formula  method  remark  segregation energy from the same defect in bulk NiAl (negative if bound) [eV]
diffusion of the pair of substitutional Cu and a vacancy on Ni sites along the Σ3 (112)[1-10] symmetric tilt grain boundary in CsCl-type NiAl  r²SCAN  not checked against measurements; may depend on the cell's width  -0.16